| compound | symmetry | case | theory | remark | result |
|---|---|---|---|---|---|
| Si | Fd3̄m | in compression along [100], other stresses relaxed | DFT-r2SCAN | on a k-mesh that may miss the band edges | theoretical band gap (at 0% compressive strain) 0.80 eV; theoretical band gap (at 0.8% compressive strain) 0.68 eV; theoretical band gap (at 2% compressive strain) 0.50 eV; theoretical band gap (at 4% compressive strain) 0.19 eV; theoretical band gap (at 6% compressive strain) 0.00 eV; theoretical band gap (at 8% compressive strain) 0.00 eV |
| AlN | P63mc | wurtzite structure, under a constant hydrostatic tension of 2 GPa, in tension along [0001], other stresses relaxed, stress and strain counted from the hydrostatic state | HSE06 on r2SCAN geometries | on a coarse k-mesh that may miss the band edges | band gap (at r2SCAN's highest stress) 3.78 eV |
| C | Fd-3m | in uniaxial strain normal to (100), lateral lattice held | DFT-r2SCAN | on a k-mesh that may miss the band edges; past the first instability in r2SCAN | theoretical band gap (at 33% tensile strain) 0.33 eV; theoretical band gap (at 36% tensile strain) 0.00 eV; theoretical band gap (at 39% tensile strain) 0.00 eV; theoretical band gap (at 42% tensile strain) 0.00 eV; theoretical band gap (at 45% tensile strain) 0.00 eV |